PBE0-D3(BJ) run on the gas-phase reaction SiF2(CH3)2 → SiF(CH2)(CH3) + HF (remark: not checked against measurements) finished: 298 K enthalpy of reaction = 389.0 kJ mol⁻¹, reaction entropy at 298 K and 1 bar = 149 J/(mol K)
r2SCAN-D4//PBE0-D3(BJ) run on the gas-phase reaction tmeda → CH3N(CH3)CHCH2 + HN(CH3)2, tmeda: tetramethylethylenediamine (remark: not checked against measurements) finished: 298 K enthalpy of reaction = 46.2 kJ mol⁻¹
PBE0-D3(BJ)//ωB97X-D3(BJ) run on the gas-phase oxidative addition Ir(EtCp) + CH3CH2I → Ir(C2H5)(EtCp)I (remark: the same calculation in ωB97M-V missed its lab check on transition metals' reaction enthalpies; strong spin-orbit coupling is left out) finished: H(products) − H(reactants) at 298 K = -389.1 kJ mol⁻¹
ωB97M-V//ωB97X-D3(BJ) run on the gas-phase oxidative addition Rh(CH2CHCH2)(CO)2 + HCl → RhH(CH2CHCH2)Cl(CO)2 (remark: this method missed its lab check on transition metals' reaction enthalpies; the path may end in a higher isomer of the product) finished: H(products) − H(reactants) at 298 K = -28.3 kJ mol⁻¹, Gibbs free energy of reaction at 100 °C and 1 bar = 29.0 kJ mol⁻¹, Gibbs free energy of reaction at 200 °C and 1 bar = 44.5 kJ mol⁻¹, Gibbs free energy of reaction at 300 °C and 1 bar = 59.9 kJ mol⁻¹, Gibbs free energy of reaction at 400 °C and 1 bar = 75.2 kJ mol⁻¹
PBE0-D3(BJ)//ωB97X-D3(BJ) run on gas-phase abstraction Si(CH3)3(N(CH3)2) + OH → Si(CH2)(CH3)2(N(CH3)2) + H2O finished: H(products) − H(reactants) at 298 K = -68.0 kJ mol⁻¹
r2SCAN-D4//PBE0-D3(BJ) run on gas-phase reaction cyclo[C(CH2CH3)CH2CH2CH2CH2CH] → cyclo[C(CH2)CH2CH2CH2CH2CH] + CH3 finished: 298 K enthalpy of reaction = 275.0 kJ mol⁻¹
ωB97M(2)//PBE0-D3(BJ) run on gas-phase reaction Te(NMe2)2 + NH3 → Te(NH2)(NMe2) + HNMe2 (remark: not checked against measurements) finished: molar enthalpy of reaction, Δ_rH_m, at 298 K = 12.9 kJ mol⁻¹
PW6B95-D3(BJ)//ωB97X-D3(BJ) run on the gas-phase abstraction NbCl5 + SiH3 → NbCl4 + SiH3Cl (remark: the same calculation in ωB97M-V missed its lab check on transition metals' reaction enthalpies) finished: H(products) − H(reactants) at 298 K = -172.7 kJ mol⁻¹
RPBE//PBE0-D3(BJ) run on gas-phase reaction Al(CH3)2Br → Al(CH3)2 + Br (remark: not checked against measurements) finished: 298 K enthalpy of reaction = 403.5 kJ mol⁻¹
r2SCAN-D4//ωB97X-D3(BJ) run on gas-phase oxidative addition MoCp2 + SiH2Cl2 → Mo(SiH2Cl)Cp2Cl (remark: the same calculation in ωB97M-V missed its lab check on transition metals' reaction enthalpies) finished: H(products) − H(reactants) at 298 K = -132.2 kJ mol⁻¹
RPBE//PBE0-D3(BJ) run on the gas-phase reaction Si(CH3)3(OCH(CH2N(CH3)2)(CH3)) → Si(CH3)3(OC(CH2)(CH3)) + HN(CH3)2 (remark: not checked against measurements) finished: 298 K enthalpy of reaction = 3.5 kJ mol⁻¹
rev-vdW-DF2//PBE0-D3(BJ) run on gas-phase reaction Ir(EtCp)(cod) → Ir(EtCp) + cod, cod: 1,5-cyclooctadiene (remark: not checked against measurements) finished: 298 K enthalpy of reaction = 492.0 kJ mol⁻¹
PW6B95-D3(BJ)//ωB97X-D3(BJ) run on the gas-phase abstraction Ru(PhEt)(chd) + H → Ru(cyclo[C(CHCH3)CHCHCHCHCH])(chd) + H2, PhEt: ethylbenzene, chd: 1,3-cyclohexadiene (remark: the same calculation in ωB97M-V missed its lab check on transition metals' reaction enthalpies) finished: H(products) − H(reactants) at 298 K = -66.3 kJ mol⁻¹
ωB97M-V//ωB97X-D3(BJ) run on gas-phase reaction Al(CH3CH(CH3)O)(CH3)2 + SiH3NHSiH3 → Al(CH3CH(CH3)O)(N(SiH3)2)(CH3) + CH4, second reactant: a molecular model of an imide bridge; surface modeled: silicon nitride (remark: not checked against measurements) finished: H(products) − H(reactants) at 298 K = -110.3 kJ mol⁻¹, Gibbs free energy of reaction at 100 °C and 1 bar = -89.2 kJ mol⁻¹, Gibbs free energy of reaction at 200 °C and 1 bar = -83.7 kJ mol⁻¹, Gibbs free energy of reaction at 300 °C and 1 bar = -78.1 kJ mol⁻¹, Gibbs free energy of reaction at 400 °C and 1 bar = -72.6 kJ mol⁻¹
CCSD(T)//ωB97X-D3(BJ) run on the gas-phase reaction CH3CH2OH + Si(O)(OSiH3)3 → CH3CHOH + Si(OH)(OSiH3)3, second reactant: a molecular model of a non-bridging oxygen, which is an Si-O radical; surface modeled: silica (remark: not checked against measurements) finished: H(products) − H(reactants) at 298 K = -119.3 kJ mol⁻¹
CCSD(T)//PBE0-D3(BJ) run on gas-phase reaction CH3CH(CH3)NHCCH → CH3CHCH3 + CHCNH (remark: not checked against measurements) finished: 298 K enthalpy of reaction = 290.0 kJ mol⁻¹
PBE0-D3(BJ) run on gas-phase reaction Pt(CH2CHCH2)2 → PtH(CH2CHCH2) + CH2CCH2 (remark: not checked against measurements) finished: 298 K enthalpy of reaction = 280.1 kJ mol⁻¹, reaction entropy at 298 K and 1 bar = 194 J/(mol K)
PW6B95-D3(BJ)//ωB97X-D3(BJ) run on gas-phase reaction Hf(CH3O)(MeCp)2(CH3) + Si(NH2)4 → Hf(CH3O)(MeCp)2(NH2) + Si(CH3)(NH2)3, second reactant: a molecular model of an amino group; surface modeled: silicon nitride (remark: not checked against measurements) finished: H(products) − H(reactants) at 298 K = -17.3 kJ mol⁻¹
PBE0-D3(BJ)//ωB97X-D3(BJ) run on protonolysis reaction TiCl4 + (CH3)3CNH2 → Ti((CH3)3CNH)Cl3 + HCl in the gas phase (remark: the same calculation in ωB97M-V missed its lab check on transition metals' reaction enthalpies) finished: H(products) − H(reactants) at 298 K = 35.1 kJ mol⁻¹
ωB97M-V//ωB97X-D3(BJ) run on gas-phase ligand exchange between ZnCl2 and AlH(CH3)2 to form ZnHCl and Al(CH3)2Cl (remark: not checked against measurements) finished: H(products) − H(reactants) at 298 K = -64.1 kJ mol⁻¹, Gibbs free energy of reaction at 100 °C and 1 bar = -65.3 kJ mol⁻¹, Gibbs free energy of reaction at 200 °C and 1 bar = -65.9 kJ mol⁻¹, Gibbs free energy of reaction at 300 °C and 1 bar = -66.5 kJ mol⁻¹, Gibbs free energy of reaction at 400 °C and 1 bar = -67.2 kJ mol⁻¹
ωB97M(2)//PBE0-D3(BJ) run on gas-phase reaction PH2F → PH + HF (remark: not checked against measurements) finished: molar enthalpy of reaction, Δ_rH_m, at 298 K = 222.1 kJ mol⁻¹
r2SCAN-D4//PBE0-D3(BJ) run on gas-phase reaction Ge(dmamp)2 + H2O → Ge(OH)(dmamp) + Hdmamp, dmamp: 1-dimethylamino-2-methyl-2-propoxo (remark: not checked against measurements) finished: molar enthalpy of reaction, Δ_rH_m, at 298 K = 17.4 kJ mol⁻¹
r2SCAN-D4//ωB97X-D3(BJ) run on gas-phase reaction MoO2Br2 + SiF(OH)(OSiH3)2 → MoO(OSiF(OSiH3)2)(OH)Br2, second reactant: a molecular model of a silanol beside a fluoride; surface modeled: silica (remark: not checked against measurements) finished: H(products) − H(reactants) at 298 K = -25.6 kJ mol⁻¹
ωB97M(2)//PBE0-D3(BJ) run on gas-phase reaction CH3N(CH3)CHCHN(CH3)CH3 → CH3N(CH3)CCH + HN(CH3)2 (remark: not checked against measurements) finished: 298 K enthalpy of reaction = 154.8 kJ mol⁻¹